Computed values

Q: What does DFT-r2SCAN give for Ti2Mo2Ru (No. 139)?
A: The mean energy of a set of vacancies is 3.40 eV.

Task: estimate the r2SCAN+rVV10 result for bismuth orthoarsenate (BiAsO4) (No. 11).
Answer: density 6.67 g/cm³, energy above competing phases 30 meV/atom and cohesive energy 4.30 eV/atom
In experiments on BiAsO4 (monoclinic, P21/c), the density is 7.14 g/cm³ (298 K).

Task: estimate the DFT-HSE06 result for Ga7TcSi7O24(PO4) (No. 1).
Answer: calculated band gap 1.81 eV

Q: What does DFT-r2SCAN give for the (010) ordered ZnGa0.6Al0.4AsS surface (No. 25)?
A: The surface energy is 0.48 J/m2.

Task: estimate the DFT-r2SCAN result for LiYGaPN4 (No. 82).
Answer: density 4.81 g/cm³, energy above competing phases 38 meV/atom and cohesive energy 4.97 eV/atom

Q: What does r2SCAN+rVV10 give for CsGaSe2 (No. 12)?
A: The hole mass in the lightest direction is 1.10 mₑ, the hole mass in the heaviest direction is 3.43 mₑ, the distance from the holes' edge to the other spin's is 0.00 eV and the holes' distance to the next band at their edge is 0.27 eV.

Task: estimate the DFT-HSE06 result for ordered BeSe0.75S0.25 (No. 215).
Answer: volume 16.3 Å³/atom

Task: estimate the DFT-r2SCAN result for a neutral vacant aluminum site in AlNb4N5 (No. 194) (Al-rich).
Answer: formation energy 3.57 eV

Task: estimate the DFT-r2SCAN result for KMg3Pd(AsO4)3 (No. 15).
Answer: shear modulus 53 GPa and Young's modulus 137 GPa

Task: estimate the DFT-r2SCAN result for K2MgGe (No. 11) (no spin).
Answer: density 2.11 g/cm³, cohesive energy 1.98 eV/atom and states at Fermi level 0.033 per eV per atom

Q: What does DFT-HSE06 give for Rb2Sn2O3 (No. 166)?
A: The calculated least direct gap is 1.64 eV and the calculated band gap with spin-orbit coupling is 1.55 eV.

Task: estimate the DFT-r2SCAN result for V2W4O17 (P2/m) (remark: with most of the surface rearranged).
Answer: share of the equilibrium shape on its main form of face 50 % and elongation of the equilibrium shape 1.42

Task: estimate the DFT-HSE06 result for Rb2GdLuO4 (No. 10).
Answer: calculated least direct gap 4.94 eV and calculated band gap with spin-orbit coupling 4.77 eV

Q: What does DFT-r2SCAN give for Sc2RuGa (No. 225)?
A: The calculated band gap is 0.00 eV.

Task: estimate the derived from HSE06, and from the study of self-trapping (r2SCAN, with the carrier's self-interaction removed), with any spin-orbit correction result for K2BeH4 (Pnma).
Answer: calculated band gap, with any spin-orbit shift, less the depth of the self-trapped hole's level 2.39 eV

Q: What does r2SCAN+rVV10 give for MgInSbTe (No. 29)?
A: The density is 4.72 g/cm³, the energy above competing phases is 55 meV/atom and the cohesive energy is 3.00 eV/atom.